## chalcopyrite AgAlS2, silver-site copper, on 1 of 8 sublattice sites
GGA-PBE results
remark: doubtful: it includes the strain energy of another functional's geometry
substitution energy: 0.03 eV

## osbornite (TiN), nitrogen-site carbon, on 1 of 16 sublattice sites
DFT-LDA results
remark: doubtful: it includes the strain energy of another functional's geometry
substitution energy: 2.37 eV